PBE run on Co1 Ni1 O2 [R-3m], +1.5% uniaxial strain along [0001] finished: magnetic moment per atom = 0.25 μB per atom
PBE run on Fe2 Si3 Y3 [Cmcm] finished: magnetic moment per atom = 0.00 μB per atom
PBE run on Fe5 Ni3 Pt2 [P2/m] finished: magnetic moment per atom = 1.60 μB per atom
vdW-DF2 run on PtCoSi [P3m1] finished: magnetic moment per atom = 0.16 μB per atom
PBE run on C4 Cr1 Nb1 Ta4 [C2/m] finished: magnetic moment per atom = 0.16 μB per atom
optB88-vdW run on Fe2 Pt1 Ru1 [P4/mmm], +1% biaxial strain in the (001) plane, other dimensions held finished: magnetic moment per atom = 0.00 μB per atom
WC run on Ba1 Mn4 O8 [R-3m], on the lattice of CaMn4O8 finished: magnetic moment per atom = 0.77 μB per atom
revPBE run on Au2 Mn1 [I4/mmm] finished: magnetic moment per atom = 1.38 μB per atom [lab value: saturation moment per atom = 1.13 μB (tetragonal, in a saturating field, field-induced ferromagnetic state, fields up to 300 kOe, pulsed-field magnetization)]
optB88-vdW run on Mo1 S6 Sn2 [C2/m], -1% uniaxial strain along [100] finished: magnetic moment per atom = 0.08 μB per atom
r²SCAN run on Cr1 O6 Tl1 Zn3 [R3m] finished: magnetic moment per atom = 0.27 μB per atom
r²SCAN run on Co1 Ni1 Pd1 Pt1 [Pmmm] finished: magnetic moment per atom = 0.97 μB per atom
r2SCAN0 run on VF2 [P42/mnm], -0.5% biaxial strain in the (001) plane finished: magnetic moment per atom = 1.00 μB per atom
PBE run on Co1 Pt1 [Pm-3m] finished: magnetic moment per atom = 1.16 μB per atom [lab value: Co1 Pt1 (L1_0, P4/mmm): saturation moment per atom = 0.95 μB (sample only partially ordered, neutron diffraction)]
PBE run on Os1 Ru1 [Cmmm], on the lattice of RuFe finished: magnetic moment per atom = 0.00 μB per atom
PW91 run on Co5Cu3 [P-6m2] finished: magnetic moment per atom = 1.02 μB per atom
rSCAN run on Sr2RuNbO6 [I4/m] finished: magnetic moment per atom = 0.10 μB per atom
PBEsol run on Mn1 O2 Zn1 [P3m1], spins alternating (10-11) planes finished: magnetic moment per atom = 0.00 μB per atom
PBEsol run on Mn1 Se3 Sn1 [R3], +2% uniaxial strain along [0001], other dimensions held finished: magnetic moment per atom = 0.70 μB per atom
PBE run on SrCo2O3 [Cmmm], +0.8% biaxial strain in the (010) plane finished: magnetic moment per atom = 0.57 μB per atom
r²SCAN run on Co2 Cs1 F5 [Imma] finished: magnetic moment per atom = 0.00 μB per atom
rSCAN run on CsCl-type NiMn, at 10 GPa finished: magnetic moment per atom = 2.29 μB per atom
PBEsol run on O1 S1 V1 [Cmmm], at 8 GPa finished: magnetic moment per atom = 0.29 μB per atom
LAK run on Cr4 Mg1 O8 [F-43m], spins ferromagnetic finished: magnetic moment per atom = 0.77 μB per atom
PBE+U run on Na3LiMn8O16 [Pm] finished: magnetic moment per atom = 1.00 μB per atom
r²SCAN run on Li4 Ni1 O6 Te1 [C2] finished: magnetic moment per atom = 0.17 μB per atom
PBE run on Co2 Ni1 Rh1 [P3m1], on the lattice of RuRhCo2 finished: magnetic moment per atom = 1.18 μB per atom
SCAN run on Ta1 Te8 V1 [P422], +3.6% biaxial strain in the (110) plane finished: magnetic moment per atom = 0.11 μB per atom
revPBE run on Al9 Mn1 Mo1 Zn1 [P-6m2] finished: magnetic moment per atom = 0.11 μB per atom
LDA+U run on LiMnO2 (lithium manganese(III) oxide) [P-1] finished: magnetic moment per atom = 0.00 μB per atom
PBEsol run on Fe4 Pt1 [I4/mmm] finished: magnetic moment per atom = 2.25 μB per atom
LDA+U run on CrNbO4 (chromium niobate) [I-4m2], +0.5% biaxial strain in the (110) plane finished: magnetic moment per atom = 0.50 μB per atom
SCAN run on MnPd [C2/m], at 3 GPa finished: magnetic moment per atom = 0.00 μB per atom